DFT results

Formula & Space group & Theory & Computed minimum direct energy gap [eV] \\
\hline
ZrP$_2$S$_6$ & P4$_2$/m & HSE & 2.77 \\